nitrided SiO2 on the 4H-SiC{0001} faces, mean line of the regular Si atoms inside the 4H-SiC in a stack by PBEsol on HSE06 geometries (remark: one small model of the interface; the frozen core made Si's shifts 12% too large in test molecules) -> σ(ΔE_B) over atoms for Si 2p (initial state) 0.13 eV
Si(001)-supported HfO2/SiO2 containing Al dopants, mean line of the regular Si atoms inside the Si in a stack by PBEsol on HSE06 geometries (remark: one small model of the interface; the frozen core made Si's shifts 12% too large in test molecules) -> σ(ΔE_B) over atoms for Si 2p (initial state) 0.08 eV